DFT results

We ran MACE-MPA-0 (machine-learned potential) on As substituting for Ge in CaPtGe (space group P31m) (1 in 9) and found that its substitution energy is -0.1 eV.

We ran PBEsol on Ge substituting for P in Al4PAs3 (space group I-42m) (1 in 5) and found that its substitution energy is 2.2 eV.

We ran r²SCAN+D4 on indium incorporated on the silicon sublattice in monoclinic Cd4SiSe6 (space group Cc) (site fraction 1/4) (remark: doubtful: it includes the strain energy of another functional's geometry) and found that its substitution energy is 1.6 eV.

When gallium incorporated on the tin sublattice in orthorhombic BaSnO3 (space group Imma) (site fraction 1/6) is calculated with SevenNet-l3i5+D3(BJ) (machine-learned potential) (remark: doubtful), the substitution energy is 1.3 eV.

When antimony incorporated on the tellurium sublattice in tetragonal SrAgTeF (space group P4/nmm) (site fraction 1/8) is calculated with r²SCAN+D3(BJ)-ATM (remark: doubtful: it includes the strain energy of another functional's geometry), the substitution energy is 1.5 eV.

We ran HSE06 on germanium incorporated on the indium sublattice in tetragonal Sc3In2Al (space group P4/mmm) (site fraction 1/8) and found that its substitution energy is 0.0 eV.

When tantalum incorporated on the calcium sublattice (16-fold site) in monoclinic Ca3Pt2Ga9 (space group C2/m) (site fraction 1/6) is calculated with MACE-MPA-0 (machine-learned potential), the substitution energy is 3.2 eV.

When scandium incorporated on the lutetium sublattice in hexagonal LuCo3B2 (space group P6/mmm) (site fraction 1/6) is calculated with PET-OMat-S (machine-learned potential), the substitution energy is 0.0 eV.

We ran PBEsol on cadmium incorporated on the aluminum sublattice (12-fold site) in tetragonal Mn3CoAl4 (space group P4/mmm) (site fraction 1/16) and found that its substitution energy is 1.6 eV.

We ran PET-MAD-S 1.6 (machine-learned potential) on Si substituting for Al (site 3 of 4) in Ti2TaAl9 (space group P-1) (1 in 18) and found that its substitution energy is 0.1 eV.

We ran HSE06 on lead incorporated on the silicon sublattice in thortveitite (Sc2Si2O7) (site fraction 1/6) and found that its substitution energy is 7.9 eV.

We ran r²SCAN+SOC on arsenic incorporated on the mercury sublattice in cinnabar HgTe (site fraction 1/12) (remark: doubtful: it includes the strain energy of another functional's geometry) and found that its substitution energy is 1.5 eV.

We ran PBEsol on Al substituting for Pt in Pt2In3 (space group P-3m1) (1 in 12) (remark: doubtful) and found that its substitution energy is 1.7 eV.

When cobalt incorporated on the silicon sublattice in chalcopyrite MgSiAs2 (site fraction 1/10) is calculated with LDA (remark: doubtful: it includes the strain energy of another functional's geometry), the substitution energy is 2.3 eV.

We ran r2SCAN on calcium incorporated on the yttrium sublattice (18-fold site) in hexagonal YPd3AuB (space group P6/mmm) (site fraction 1/6) and found that its substitution energy is 0.3 eV.

We ran PET-OMat-S (machine-learned potential) on antimony incorporated on the arsenic sublattice (site 1 of 2) in monoclinic Nb4AsP3 (space group Cm) (site fraction 1/4) and found that its substitution energy is 1.5 eV.

We ran mBEEF on Cd substituting for Ag in Mg4PdAg2 (space group R-3m) (1 in 8) (remark: doubtful: it includes the strain energy of another functional's geometry) and found that its substitution energy is 0.3 eV.

We ran r2SCAN on manganese incorporated on the niobium sublattice (8-fold site) in hexagonal Nb5Si3 (space group P63/mcm) (site fraction 1/20) and found that its substitution energy is 0.7 eV.

When O substituting for N (site 3 of 3) in Ti4VC2N3 (space group R3m) (1 in 12) is calculated with HSE06 (remark: doubtful: it includes the strain energy of another functional's geometry), the substitution energy is -2.2 eV.

When Cd substituting for Ni in NiTa2O6 (space group P42/mnm) (1 in 4) is calculated with HSE06 (remark: doubtful: it includes the strain energy of another functional's geometry), the substitution energy is 1.2 eV.

We ran PET-OMat-S (machine-learned potential) on tin incorporated on the aluminum sublattice (site 1 of 2) in D022 NbAl3 (site fraction 1/27) and found that its substitution energy is 1.3 eV.

When rhodium incorporated on the tellurium sublattice (3-fold site) in rhombohedral GeAs2Te4 (space group R-3m) (site fraction 1/16) is calculated with rVV10 (remark: doubtful), the substitution energy is 0.0 eV.

When bismuth incorporated on the germanium sublattice in monoclinic Ag2In2GeSe6 (space group Cc) (site fraction 1/4) is calculated with r2SCAN, the substitution energy is 1.8 eV.

When tungsten incorporated on the aluminum sublattice (4-fold site) in rhombohedral Al4C3 (site fraction 1/28) is calculated with PBEsol, the substitution energy is 3.6 eV.

We ran PBEsol on cadmium incorporated on the niobium sublattice in tetragonal NbAs (space group I41md) (site fraction 1/18) (remark: doubtful) and found that its substitution energy is 3.4 eV.

When Zr substituting for V in TiVCl6 (space group C2/m) (1 in 4) is calculated with PET-OMat-S (machine-learned potential) (remark: doubtful: it includes the strain energy of another functional's geometry), the substitution energy is -2.2 eV.

We ran PBEsol on S substituting for P in BaYP2O8 (space group P-3m1) (1 in 6) and found that its substitution energy is 1.0 eV.

When yttrium incorporated on the niobium sublattice in cubic Nb3Au (space group Pm-3n) (site fraction 1/24) is calculated with r2SCAN, the substitution energy is 0.3 eV.

When arsenic incorporated on the sulfur sublattice in orthorhombic Cd4SSe3 (space group Pmm2) (site fraction 1/4) is calculated with PBEsol+D3 (remark: doubtful: it includes the strain energy of another functional's geometry), the substitution energy is 2.6 eV.

When chlorine incorporated on the oxygen sublattice (site 1 of 6) in monoclinic KNaNb2O6 (space group Pm) (site fraction 1/24) is calculated with LDA (remark: doubtful: it includes the strain energy of another functional's geometry), the substitution energy is 2.3 eV.

We ran rVV10 on arsenic incorporated on the sulfur sublattice (next to 1 Nb and 2 Ta) in orthorhombic TaNb2WS8 (space group Pmm2) (site fraction 1/16) and found that its substitution energy is 2.3 eV.

We ran r2SCAN on tin incorporated on the bismuth sublattice in hexagonal InBi (space group P63mc) (site fraction 1/18) and found that its substitution energy is 0.3 eV.